DFT results

With PBEsol+D3(BJ), we obtain for AlGa2P2As (space group P1, triclinic) a calculated largest gap near E_F of 1.329 eV and a calculated occupied-unoccupied gap of 1.329 eV.
Calculations on Sr2Au2PAs (space group P-6m2) with r2SCAN meta-GGA yield an enthalpy of formation of -1.1 eV/atom.
Calculations on a neutral Pb monovacancy (VPb) in Sn3PbSe4 (space group Cmmm, orthorhombic) (relative to the pure elements, supercell of 32 atoms) with OFR2 (remark: doubtful: it includes the strain energy of another functional's geometry) yield a formation energy of 1.5 eV.
With optB88-vdW, we obtain for a (001)-cut slab of Ni3La2Si2 (approximately 12 Å thick, indexed in the unit cell of the ordered structure) a DOS within ~0.2 eV of E_F of 0.686 states/eV per atom.
With DFT (PBEsol), we obtain for a neutral Al antisite on the Pd site (AlPd) (12-fold site) in AlPd2Pt (space group Fmmm, orthorhombic) (simulation box of 32 atoms) a DOS within ~0.4 eV of E_F of 0.469 states/eV per atom.
Calculations on a freestanding sheet of NbS2H (space group R3m, rhombohedral) (4L) with mTASK (remark: doubtful) yield an EA of 3.9 eV.
Calculations on Au8WMo3 (space group Imm2, orthorhombic) with EAM (force field) yield an incompressibility of 155 GPa.
With HSE06 hybrid DFT, we obtain for a (001)-cut slab of Pt3La3P2 (~8 Å thick, indexed on the ordered crystal's axes, outermost Pt replaced by Ag) a WF of 3.4 eV.
With OFR2, we obtain for CrCo3S4 (space group P-43m) a DOS within ~0.4 eV of E_F of 0.966 states/eV per atom.
With DFT (PBEsol), we obtain for substitutional Au on the Pd site (AuPd) in Pd2Sc2Ge (space group C2/c, monoclinic) (1 in every 12 substituted) a substitutional energy of 0.3 eV.
Calculations on the (100) facet of AlCuV (space group P4/nmm, tetragonal) (d_slab = 7.6 Å) with r2SCAN meta-GGA yield a surface formation energy of 2.2 J/m2.
With vdW-DF2, we obtain for the (0001) facet of copper germanide (space group P6_3/mmc, hexagonal) (d_slab = 12.5 Å) a DOS within ~0.2 eV of E_F of 0.295 states/eV per atom.
With DFT (PBEsol), we obtain for a (110)-cut slab of Au4Si (around 8 angstroms thick, outermost gold swapped out for cadmium) a mean nearest-neighbour (NN) spacing of 2.496 Å, a vertical distance between the top and bottom atoms of 7.484 Å and a distance from a substituted site to the nearest host atom in the film of 2.755 Å.
With DFT (PBEsol), we obtain for tristrontium aluminate (space group I4/mmm, tetragonal) (remark: without LO-TO splitting) an ω_max(Γ) of 719 cm^-1.
Calculations on a freestanding sheet of Pt2SSe3 with TM (remark: doubtful) yield an EA of 4.5 eV.
Calculations on GaCu2Y2 (space group Cmmm, orthorhombic) with r2SCAN meta-GGA yield an enthalpy of formation of -0.4 eV/atom.